crystal & method & remark & average potential for lithium uptake down to 1.5 V in the random phase approximation [V] \\
\hline
ilmenite-type calcium tin oxide & the RPA on a reaction (on r²SCAN's orbitals, with some energies from r²SCAN) & from its rivals & 1.78 \\